DFT results

Within MACE-MPA-0 (machine-learned potential), BaSr2MgAs2O in I4mm (remark: without LO-TO splitting) is found to have an ω_max(Γ) of 286 1/cm.
Cs2AgAuCl6 in I4/mmm (+1.6% uniaxial strain along [001]) was studied in PBEsol (remark: without LO-TO splitting), where its ω_max(Γ) equals 325 1/cm.
CrMoP8 in C2 was studied in PET-OMat-S (machine-learned potential) (remark: without LO-TO splitting), where its ω_max(Γ) equals 507 1/cm.
Ir2Ni2GeSi in P4mm was studied in HSE06 (remark: without LO-TO splitting), where its ω_max(Γ) equals 436 1/cm.